compound & symmetry & system & functional & a [angstrom] & b [angstrom] & cell length c [angstrom] & avg. dopant–NN distance (2 neighbors) [angstrom] & per-atom volume change ΔV/V_0 [%] \\
\hline
La2RuN3 & No. 71 & carbon at the nitrogen position (C_N) (next to 2 Ru), 1/15 substitution & DFT (r2SCAN) & 3.669 & 3.831 & 13.23 & 1.849 & 0.544 \\